DFT results

According to scalar-relativistic r2SCAN, the isolated neutral V–Cs diatomic system (most stable electronic state found within the spin-unrestricted approach) has a N_α − N_β at R = 0.3 Å of 0.00, a N_α − N_β at R = 0.35 Å of 2, a N_α − N_β at R = 0.4 Å of 4, a N_α − N_β at R = 0.45 Å of 2, a N_α − N_β at R = 0.5 Å of 2 and a N_α − N_β at R = 0.6 Å of 2.